{"formula": "Al₄CO₄", "sg": "Cmc2₁", "case": "substitutional selenium impurity at the carbon site, 1 out of 6", "xc": "HSE06 hybrid DFT", "substitution energy [eV]": 3.91}